Simulation summary

* AgAsF4 (space group P4/mmm, tetragonal): r2SCAN (remark: without LO-TO splitting) highest Γ-point phonon frequency 408 cm⁻¹
* SrNi2As2 (space group I4/mmm), -1.5% biaxial strain in the (100) plane: r2SCAN (remark: without LO-TO splitting) highest Γ-point phonon frequency 248 cm⁻¹